| compound | space group | case | functional | V/N [Å³/atom] |
|---|---|---|---|---|
| InAlN2 | R-3m | - | PET-MAD-S 1.6+D3(BJ) (machine-learned potential) | 10 |
| TaRuCoAl | P4mm | at 4 GPa | GGA-PBEsol | 13 |